Crystal & Symmetry & Method & Result \\
\hline
tetragonal AlZnPtRh & P4mm & DFT (r2SCAN) & number of electrons in occupied 3p states per Al atom 2.3; barycentre of the filled part of the Al 3p band referenced to the Fermi energy -4.89 eV \\
monoclinic Sn2BiCl7 & C2/c & r²SCAN+rVV10 & number of electrons in occupied 3p states per Cl atom 5.4; occupied Cl 3p band center relative to the valence band maximum -2.08 eV \\
Mn6(PO4)4·H2O & Cc & r²SCAN+U & number of electrons in occupied 2p states per O atom 5.1; occupied O 2p band center relative to the valence band maximum -4.20 eV \\
VCrAs4 & Cm & DFT (r2SCAN) & number of electrons in occupied 4p states per As atom 3.4; barycentre of the filled part of the As 4p band referenced to the Fermi energy -3.68 eV \\
monoclinic PaLuSr2O6 & P2_1/c & DFT (r2SCAN) & number of electrons in occupied 5d states per Lu atom 1.2; occupied Lu 5d band center relative to the valence band maximum -2.38 eV; number of electrons in occupied 4f states per Lu atom 14; occupied Lu 4f band center relative to the valence band maximum -1.53 eV; number of electrons in occupied 6d states per Pa atom 1.7; occupied Pa 6d band center relative to the valence band maximum -2.85 eV \\
orthorhombic CuCa2N & Cmcm & DFT (r2SCAN) & number of electrons in occupied 3d states per Cu atom 9.9; barycentre of the filled part of the Cu 3d band referenced to the Fermi energy -2.57 eV; number of electrons in occupied 2p states per N atom 4.8; barycentre of the filled part of the N 2p band referenced to the Fermi energy -1.63 eV \\
HfZrPd2Cu2Ga2 & P-4m2 & DFT (r2SCAN) & number of electrons in occupied 5d states per Hf atom 3.1; barycentre of the filled part of the Hf 5d band referenced to the Fermi energy -2.84 eV; number of electrons in occupied 4d states per Zr atom 3.1; barycentre of the filled part of the Zr 4d band referenced to the Fermi energy -2.57 eV; number of electrons in occupied 4d states per Pd atom 9.2; barycentre of the filled part of the Pd 4d band referenced to the Fermi energy -3.85 eV \\
cubic Np3SrK4O12 & Im-3m & r²SCAN+U & number of electrons in occupied 3p states per K atom 6.0; occupied K 3p band center relative to the valence band maximum -11.96 eV; number of electrons in occupied 6d states per Np atom 1.7; occupied Np 6d band center relative to the valence band maximum -3.01 eV; number of electrons in occupied 5f states per Np atom 3.6; occupied Np 5f band center relative to the valence band maximum -1.29 eV \\
orthorhombic Pt6NiFe5 & Cmmm & DFT (r2SCAN) & number of electrons in occupied 3d states per Fe atom 6.5; barycentre of the filled part of the Fe 3d band referenced to the Fermi energy -3.58 eV; number of electrons in occupied 3d states per Ni atom 8.8; barycentre of the filled part of the Ni 3d band referenced to the Fermi energy -2.02 eV; number of electrons in occupied 5d states per Pt atom 9.0; barycentre of the filled part of the Pt 5d band referenced to the Fermi energy -3.88 eV \\
hexagonal Ni12Y2P7 & P-6 & DFT (r2SCAN) & number of electrons in occupied 4d states per Y atom 2.5; barycentre of the filled part of the Y 4d band referenced to the Fermi energy -3.58 eV; number of electrons in occupied 3d states per Ni atom 8.8; barycentre of the filled part of the Ni 3d band referenced to the Fermi energy -2.46 eV; number of electrons in occupied 3p states per P atom 3.8; barycentre of the filled part of the P 3p band referenced to the Fermi energy -5.38 eV \\
orthorhombic Cs5Sb2Br2 & Cmce & r²SCAN+rVV10 & number of electrons in occupied 4p states per Br atom 5.8; occupied Br 4p band center relative to the valence band maximum -3.94 eV \\
triclinic C2H9FeNO7P2 & P-1 & r²SCAN+U+rVV10 & number of electrons in occupied 2p states per C atom 2.9; occupied C 2p band center relative to the valence band maximum -5.92 eV; number of electrons in occupied 3p states per P atom 1.2; occupied P 3p band center relative to the valence band maximum -6.80 eV; number of electrons in occupied 2p states per O atom 5.0; occupied O 2p band center relative to the valence band maximum -4.88 eV \\
rhombohedral MnMo3Zr2 & R-3m & DFT (r2SCAN) & number of electrons in occupied 4d states per Zr atom 3.0; barycentre of the filled part of the Zr 4d band referenced to the Fermi energy -1.81 eV; number of electrons in occupied 4d states per Mo atom 5.3; barycentre of the filled part of the Mo 4d band referenced to the Fermi energy -2.29 eV; number of electrons in occupied 3d states per Mn atom 5.6; barycentre of the filled part of the Mn 3d band referenced to the Fermi energy -2.68 eV \\
LaY3Al8 & R3m & DFT (r2SCAN) & number of electrons in occupied 5d states per La atom 2.5; barycentre of the filled part of the La 5d band referenced to the Fermi energy -2.04 eV; number of electrons in occupied 4f states per La atom 0.2; barycentre of the filled part of the La 4f band referenced to the Fermi energy -1.36 eV; number of electrons in occupied 4d states per Y atom 2.2; barycentre of the filled part of the Y 4d band referenced to the Fermi energy -1.84 eV \\
tetragonal NiNb4Si & P4/mcc & DFT (r2SCAN) & number of electrons in occupied 4d states per Nb atom 4.3; barycentre of the filled part of the Nb 4d band referenced to the Fermi energy -2.08 eV; number of electrons in occupied 3d states per Ni atom 8.7; barycentre of the filled part of the Ni 3d band referenced to the Fermi energy -2.73 eV; number of electrons in occupied 3p states per Si atom 2.9; barycentre of the filled part of the Si 3p band referenced to the Fermi energy -3.83 eV \\
tetragonal ordered LaPt2Ge1.5Si0.5 & P-4m2 & DFT (r2SCAN) & number of electrons in occupied 5d states per La atom 2.2; barycentre of the filled part of the La 5d band referenced to the Fermi energy -2.86 eV; number of electrons in occupied 4f states per La atom 0.2; barycentre of the filled part of the La 4f band referenced to the Fermi energy -2.25 eV; number of electrons in occupied 5d states per Pt atom 8.9; barycentre of the filled part of the Pt 5d band referenced to the Fermi energy -3.97 eV \\
BaCa2Mg2Ga2 & R-3m & DFT (r2SCAN) & number of electrons in occupied 5p states per Ba atom 6.0; barycentre of the filled part of the Ba 5p band referenced to the Fermi energy -14.08 eV; number of electrons in occupied 4s states per Ga atom 1.6; barycentre of the filled part of the Ga 4s band referenced to the Fermi energy -5.77 eV; number of electrons in occupied 4p states per Ga atom 3.9; barycentre of the filled part of the Ga 4p band referenced to the Fermi energy -1.11 eV \\
monoclinic Rb4P2Se9 & C2/c & r²SCAN+rVV10 & number of electrons in occupied 4p states per Rb atom 6.0; occupied Rb 4p band center relative to the valence band maximum -10.36 eV; number of electrons in occupied 3p states per P atom 3.0; number of electrons in occupied 4p states per Se atom 4.5; occupied Se 4p band center relative to the valence band maximum -1.94 eV \\
tetragonal Pt3RuLa2Si4 & P-4m2 & DFT (r2SCAN) & number of electrons in occupied 5d states per La atom 2.2; barycentre of the filled part of the La 5d band referenced to the Fermi energy -3.05 eV; number of electrons in occupied 4f states per La atom 0.2; barycentre of the filled part of the La 4f band referenced to the Fermi energy -2.32 eV; number of electrons in occupied 4d states per Ru atom 7.5; barycentre of the filled part of the Ru 4d band referenced to the Fermi energy -2.57 eV \\
orthorhombic Zn2PtMgAc & Imm2 & DFT (r2SCAN) & number of electrons in occupied 6d states per Ac atom 2.7; barycentre of the filled part of the Ac 6d band referenced to the Fermi energy -2.68 eV; number of electrons in occupied 5f states per Ac atom 0.6; barycentre of the filled part of the Ac 5f band referenced to the Fermi energy -2.46 eV; number of electrons in occupied 5d states per Pt atom 9.2; barycentre of the filled part of the Pt 5d band referenced to the Fermi energy -3.39 eV \\
trigonal GaBaTeO6 & P-31c & DFT (r2SCAN) & number of electrons in occupied 5s states per Te atom 0.7; barycentre of the filled part of the Te 5s band referenced to the Fermi energy -8.85 eV; number of electrons in occupied 5p states per Te atom 1.2; barycentre of the filled part of the Te 5p band referenced to the Fermi energy -4.75 eV; number of electrons in occupied 2p states per O atom 5.0; barycentre of the filled part of the O 2p band referenced to the Fermi energy -2.06 eV \\
triclinic Nb2TiO7 & P1 & DFT (r2SCAN) & number of electrons in occupied 3d states per Ti atom 1.9; occupied Ti 3d band center relative to the valence band maximum -3.07 eV; number of electrons in occupied 4d states per Nb atom 2.5; occupied Nb 4d band center relative to the valence band maximum -3.66 eV; number of electrons in occupied 2p states per O atom 4.8; occupied O 2p band center relative to the valence band maximum -2.35 eV \\
orthorhombic Pt3Rh3Hf2 & Pmmm & DFT (r2SCAN) & number of electrons in occupied 5d states per Hf atom 2.9; barycentre of the filled part of the Hf 5d band referenced to the Fermi energy -3.36 eV; number of electrons in occupied 4d states per Rh atom 8.3; barycentre of the filled part of the Rh 4d band referenced to the Fermi energy -2.63 eV; number of electrons in occupied 5d states per Pt atom 8.8; barycentre of the filled part of the Pt 5d band referenced to the Fermi energy -3.83 eV \\
Ta2Pt3Zn & P4/mmm & DFT (r2SCAN) & number of electrons in occupied 5d states per Ta atom 4.0; barycentre of the filled part of the Ta 5d band referenced to the Fermi energy -2.94 eV; number of electrons in occupied 5d states per Pt atom 9.0; barycentre of the filled part of the Pt 5d band referenced to the Fermi energy -4.30 eV; number of electrons in occupied 3d states per Zn atom 10; barycentre of the filled part of the Zn 3d band referenced to the Fermi energy -7.73 eV \\
LiTl2EuCl6 & P21/c & r²SCAN+rVV10 & number of electrons in occupied 3p states per Cl atom 5.4; occupied Cl 3p band center relative to the valence band maximum -1.66 eV \\
rhombohedral Al7Ca6 & R-3m & DFT (r2SCAN) & number of electrons in occupied 3p states per Al atom 2.6; barycentre of the filled part of the Al 3p band referenced to the Fermi energy -2.43 eV \\
monoclinic SnMgCa & P2_1/m & DFT (r2SCAN) & number of electrons in occupied 5s states per Sn atom 1.7; occupied Sn 5s band center relative to the valence band maximum -7.50 eV; number of electrons in occupied 5p states per Sn atom 4.5; occupied Sn 5p band center relative to the valence band maximum -2.04 eV \\
triclinic Fe2Sc3Ge4 & P-1 & DFT (r2SCAN) & number of electrons in occupied 3d states per Sc atom 1.9; barycentre of the filled part of the Sc 3d band referenced to the Fermi energy -2.08 eV; number of electrons in occupied 3d states per Fe atom 6.8; barycentre of the filled part of the Fe 3d band referenced to the Fermi energy -2.65 eV; number of electrons in occupied 4s states per Ge atom 1.4; barycentre of the filled part of the Ge 4s band referenced to the Fermi energy -9.13 eV \\
hexagonal Ga3PtY3Ge2 & P-62m & DFT (r2SCAN) & number of electrons in occupied 4d states per Y atom 2.1; barycentre of the filled part of the Y 4d band referenced to the Fermi energy -2.98 eV; number of electrons in occupied 5d states per Pt atom 8.9; barycentre of the filled part of the Pt 5d band referenced to the Fermi energy -4.29 eV; number of electrons in occupied 4s states per Ga atom 1.1; barycentre of the filled part of the Ga 4s band referenced to the Fermi energy -7.15 eV \\
Ag4CdSi2S7 & Cc & DFT (r2SCAN) & number of electrons in occupied 4d states per Ag atom 9.9; occupied Ag 4d band center relative to the valence band maximum -3.02 eV; number of electrons in occupied 4d states per Cd atom 10; occupied Cd 4d band center relative to the valence band maximum -8.53 eV; number of electrons in occupied 3p states per Si atom 2.2; number of electrons in occupied 3p states per S atom 4.8 \\
orthorhombic MnYO3 & - & r²SCAN+U & number of electrons in occupied 4d states per Y atom 1.2; occupied Y 4d band center relative to the valence band maximum -4.31 eV; number of electrons in occupied 3d states per Mn atom 4.9; occupied Mn 3d band center relative to the valence band maximum -4.24 eV; number of electrons in occupied 2p states per O atom 5.0; occupied O 2p band center relative to the valence band maximum -3.81 eV \\
PtAu6In & Amm2 & DFT (r2SCAN) & number of electrons in occupied 5d states per Pt atom 9.2; barycentre of the filled part of the Pt 5d band referenced to the Fermi energy -2.73 eV; number of electrons in occupied 5d states per Au atom 9.7; barycentre of the filled part of the Au 5d band referenced to the Fermi energy -4.50 eV; number of electrons in occupied 5s states per In atom 1.3; barycentre of the filled part of the In 5s band referenced to the Fermi energy -6.42 eV \\